* cubic TaCoSi (F-43m, no. 216): PBEsol computed bandgap 1.2 eV
* trigonal VCrC (P-31m, no. 162): r²SCAN computed bandgap 0.0 eV
* monoclinic Zr3VN (C2/m, no. 12): vdW-DF2 computed bandgap 0.0 eV
* orthorhombic SrCo2GeP (Fmm2, no. 42), I4mm order: PBEsol computed bandgap 0.0 eV
* triclinic C4H5N3O5 (P-1, no. 2), +1.5% biaxial strain in the (001) plane, other dimensions held: HSE06+D3 computed bandgap 3.8 eV
* monoclinic Mg4MnCd3S4Te4 (Cm, no. 8), +1.5% uniaxial strain along [010]: PBEsol computed bandgap 1.1 eV
* monoclinic CoPtNi2Si4 (Pm, no. 6), +2% uniaxial strain along [100], other dimensions held: MS2 computed bandgap 0.0 eV
* PbNb2O6 (Pmma), on the lattice of BaNb2O6: HSE06 computed bandgap 3.1 eV
* RhNi2Cu2Al5 (P4mm), +1% biaxial strain in the (001) plane: HSE06 computed bandgap 0.0 eV
* rhombohedral MgHg4S2Se3 (R3m, no. 160), -1.5% biaxial strain in the (0001) plane: HSE06 computed bandgap 0.3 eV
* Cs2NaZnF6 (Fm-3m), +1% biaxial strain in the (111) plane, other dimensions held: HSE06 computed bandgap 0.0 eV
* tetragonal Nb8Ag (I4/mmm, no. 139): vdW-DF-C09 computed bandgap 0.0 eV
* rhombohedral Ge3Si4C3 (R3m, no. 160): SCAN+rVV10 computed bandgap 0.0 eV
* BaCuBiS3 (P21/m), -0.75% uniaxial strain along [010]: GW (G0W0@r²SCAN) computed bandgap 1.5 eV
* rhombohedral LaY4 (R-3m, no. 166): r²SCAN computed bandgap 0.0 eV
* trigonal VMo3S7Se (P3m1, no. 156): PBEsol+DMFT computed bandgap 0.0 eV